Calculated properties

Formula	Symmetry	System	Method	Remark	Result
Pb₂BiPO₆	No. 123	keeping the Pb₂BiVO₆ lattice	DFT-LDA	-	calculated electronic band gap 0.0 eV
GaAl₂Sb₃	No. 119	+1% strain along [001], no Poisson relaxation	DFT (PBEsol)	-	mh* (harmonic average over directions) 0.116 m₀; E_strained − E_unstrained 0.689 meV atom⁻¹; applied uniaxial stress (σ > 0 for tension) 0.795 GPa
WS₂	-	sheet	DFT (PBEsol)	-	EA 3.8 eV
Ru₂PdNiSi₄	No. 6	-	MACE-MPA-0 (machine-learned potential)	without LO-TO splitting	top zone-centre optical mode 376 cm^-1
AlBAs₂	No. 25	-	HSE06@PBE	-	calculated minimum vertical band gap 1.303 eV
CdI2-type MgI₂	No. 164	+2% biaxial strain parallel to (0001), zero out-of-plane strain	HSE06 hybrid DFT	-	calculated minimum vertical band gap 4.515 eV
Hf6S10TeSe	-	sheet, +2% biaxial strain in its plane	PW91	-	E_vac − E_VBM 6.1 eV
SnCSi6	R3m	-	GFN1-xTB (tight binding)	-	arithmetic mean of the Voigt and Reuss shear moduli 31.31 GPa; Hill Young's modulus EH 84.87 GPa; elastic stiffness coefficient c11 143.4 GPa; elastic stiffness coefficient c12 68.99 GPa; elastic stiffness coefficient c13 74.29 GPa; elastic stiffness coefficient c33 160.8 GPa
CaZnO₂	No. 115	-0.75% equibiaxial strain in (001)	DFT (PBE)	-	calculated minimum vertical band gap 2.015 eV
Hf₄TaC₅	No. 139	-	MACE-MPA-0 (machine-learned potential)	-	ΔEf -1.0 eV atom⁻¹
NiZnSb	F-43m	+1.5% uniaxial strain along [111]	DFT-LDA	-	N(E) within ~0.2 eV of EF 0.374 states/eV per atom; mean carrier speed at the Fermi energy 8.333 10⁵ m/s
RbCdF3	Pm-3m	-	RPBE	doubtful	mh* (harmonic average over directions) 1.043 m₀